Simulation summary

1. MgHfNbC (space group P2/c), 2 + 2 superlattice: PET-MAD-S 1.6 (machine-learned potential) G_VRH 64.32 GPa, Young's modulus E in the Hill approximation 157.7 GPa, Hill-averaged Poisson ratio 0.226, longitudinal wave speed c_L in a polycrystal 4.878 km s⁻¹, polycrystalline shear wave velocity 2.904 km s⁻¹, Debye characteristic temperature from elastic data 374.1 K
2. trigonal Ir3Ge2 (space group P-3m1, #164): PET-OMat-S (machine-learned potential) cell volume per atom 15.7 Å^3/atom